Computed values

| compound | symmetry | system | theory | remark | ΔE_sub [eV] |
|---|---|---|---|---|---|
| trigonal TaNb₅C₆ | P3̄m1, #164 | phosphorus on the carbon site (PC) (site 3 of 3), 1 out of 24 | hybrid DFT (HSE06) | doubtful: it includes the strain energy of another functional's geometry | 1.31 |
| monoclinic Au₅Ag₅Sn₂ | C2/m, #12 | palladium on the gold site (PdAu) (next to 7 Ag, 3 Au and 2 Sn), 1 out of 15 | r²SCAN+SOC | doubtful: it includes the strain energy of another functional's geometry | -0.41 |